formula; symmetry; case; theory; remark; result
surface reaction Mo(NH2)F4(ads) + H(ads) → Mo(NH2)F3(ads) + HF(ads) on Mo/N-terminated β-Mo2N(001); -; -; harmonic transition-state theory on rev-vdW-DF2; "this method missed its lab check on barriers; the barrier may be too low, as DFT didn't follow the whole path"; "log10 of the forward rate constant in s⁻¹ (200 °C, per site at unit coverages) -8.1; log10 of the forward rate constant in s⁻¹ (300 °C, per site at unit coverages) -4.2; log10 of the forward rate constant in s⁻¹ (400 °C, per site at unit coverages) -1.4; log10 of the backward rate constant in s⁻¹ (300 °C, per site at unit coverages) 5.6"
Hdmap adsorbed on Ni/Si-terminated NiSi(111); -; Hdmap: 1-dimethylamino-2-propanol; rev-vdW-DF2; this method missed its lab check on binding energies; "harmonic free energy of adsorption at 10 Pa (200 °C) 0.10 eV; harmonic free energy of adsorption at 10 Pa (300 °C) 0.38 eV; harmonic free energy of adsorption at 10 Pa (400 °C) 0.66 eV"
Ru4 cluster on freestanding monolayer MoS2 with one in 16 top S atoms missing; -; lowest-energy isomer identified, without surface reaction; HSE06+D3(BJ)//r2SCAN+rVV10; "the same calculation in r2SCAN+rVV10 missed its lab check; each separated part has a vacancy of its own; rests on an intact structure that is metastable against reacting with the surface"; "binding energy per atom against isolated adatoms (positive if bound) -1.05 eV; energy to split into adsorbed clusters of 2 and 2 atoms -0.76 eV"
gaseous CF2ClBr; -; name: bromochlorodifluoromethane; binary-encounter-Bethe (BEB) theory on Hartree-Fock orbitals with an ωB97M-V threshold; not checked against measurements; "total electron-impact ionization cross section at 12 eV 0.0818 Å²; total electron-impact ionization cross section at 15 eV 0.902 Å²; total electron-impact ionization cross section at 20 eV 2.75 Å²; total electron-impact ionization cross section at 30 eV 5.73 Å²; total electron-impact ionization cross section at 50 eV 8.57 Å²; total electron-impact ionization cross section at 70 eV 9.42 Å²"
amorphous InGaZnO4 (cooled at 3 K/ps); -; O atom (bonded to 1 In, 1 Ga and 2 Zn at 1.86 to 2.17 Å) (the higher in coupling of 2 such), defect-free, quenched sample 1; r²SCAN; "such values missed their lab check; a learned potential made the glass"; "quadrupole coupling C_Q of ¹⁷O 2.81 MHz; field-gradient asymmetry η 0.82"
aqueous conversion of [Ga(N2H5)(OH)(H2O)4]³⁺ (octahedral, singlet, ligand bound by 1 amine N, protonated at amine N) to [Ga(N2H4)(H2O)5]³⁺ (octahedral, singlet, ligand bound by 1 amine N); -; "balanced by liquid water; ligand, in any protonation state: hydrazine"; LC-ωPBE-D3(BJ)/SMD//B3LYP-D4 with no outer waters; not checked against measurements; standard Gibbs energy change at 25 °C 6.5 kJ/mol
amorphous In-Ga-Zn oxide (In:Ga:Zn = 2:1:1); -; "O atom (bonded to 1 In, 1 Ga and 2 Zn; 2.73 Å from the defect) at an O vacancy holding two H (charge 0; as two H on metals; the missing O was bonded to 2 In and 2 Zn; nearest metals Zn at 2.0 Å, In at 2.1 Å, In at 2.2 Å, Zn at 2.5 Å and Zn at 3.4 Å)"; r²SCAN; "such values missed their lab check; a learned potential made the glass"; "quadrupole coupling C_Q of ¹⁷O 1.74 MHz; field-gradient asymmetry η 0.74"
a-HfO2 on a-InGaZnO4; -; mean line of the regular Zn atoms inside the amorphous InGaZnO4 in a stack; r2SCAN ΔSCF on HSE06 geometries; one small model of the interface; core-level Zn 2p3/2 binding energy (from the valence band maximum of amorphous InGaZnO4, calibrated to one measured line) 1019.77 eV
initial complex formed between Co(CO)3 and H2O in the gas phase before the oxidative-addition step that yields CoH(OH)(CO)3; -; S = 1/2; ωB97X-D3(BJ); -; "entropy at 298 K and 1 bar relative to the separated reactants -119.4 J/(mol K); total Hirshfeld charge on the first reactant's atoms -0.21 e; net spin population on the first reactant's atoms 0.98"
3C-SiC; F-43m, #216; B interstitial, [defect] = 1×10²⁰ cm⁻³, q = +3, ignoring scattering from mobile carriers; HSE06 (partly with r2SCAN force constants) + T-matrix and Boltzmann transport; "the same calculation in r2SCAN missed its lab check on dopants that give free carriers; the defect's scattering is probably a little low; may not be converged in the phonon mesh"; "lattice thermal conductivity at 300 K (free paths limited by boundaries to 20 nm) 30.4 W/(m K); lattice thermal conductivity at 300 K (free paths limited by boundaries to 100 nm) 74.4 W/(m K); lattice thermal conductivity at 300 K (free paths limited by boundaries to 1000 nm) 172 W/(m K)"
HF-assisted hydrolysis of the B–F bond of [B(OH)3-F]⁻ in aqueous solution; -; 3 further explicit waters, etchant at 1 mol/L, an alternative to the lowest path found, dissociative path; PBE0-D3(BJ)/SMD//B3LYP-D4; this method missed its lab check; Gibbs energy barrier at 25 °C (largest rise from the reactants or any minimum reached first) 34.1 kJ/mol
the reaction Al(C2H5)2* + TaF5* → Al(C2H5)2F* + TaF4* on Al-terminated Al3Ta(110); -; -; r2SCAN+rVV10//rev-vdW-DF2; "the same calculation in rev-vdW-DF2 missed its lab check; the top lies below the separated reactants or products"; activation barrier from the separately adsorbed reactants -0.09 eV